Calculations on the band of the O-H stretch of OH bonded to Si (2 modes per cell) at the reacting site before the step O-H* + Hf(MeCp)2Me(OMe) → O-Hf(MeCp)2(OMe)* + CH4 on α-cristobalite SiO$_{2}$(101) slab bearing 4.9 single silanols (≡Si-OH) per square nanometer of surface (cell covering 1.6 square nanometres) with r2SCAN+rVV10 yield an average length of the stretching bonds of 0.964 angstrom and a bond-projected interatomic force constant in Cartesian coordinates of 48.9 eV/Å².
Calculations on the band of the symmetric C-H stretch of CH2 bonded to C and N (the higher in wavenumber of 2 such; one mode per cell) at the reacting site after the step O-H* + Hf(NEtMe)4 → O-Hf(NEtMe)3* + HNEtMe on dimerized Si(100)-(2×1) slab with one Si–OH and one Si–H bond per dimer (all Si–OH on the same side of the row) (cell covering 1.2 square nanometres) with r2SCAN+rVV10 (remark: the product may have lower forms) yield an average length of the stretching bonds of 1.100 angstrom and a bond-projected interatomic force constant in Cartesian coordinates of 27.7 eV/Å².
With DFT-PBEsol, we obtain for the band of the Si-N stretch of NH2 bonded to Si (mixed with the motion of the slab's own bonds; one mode per cell) at the reacting site before the step N-H* + SiH3(NiPr2) → N-SiH3* + HNiPr2 on β-Si3N4(0001) with 6.0 NH2 and 6.0 NH per nm² (1.5 nm² cell) an average length of the stretching bonds of 1.732 angstrom.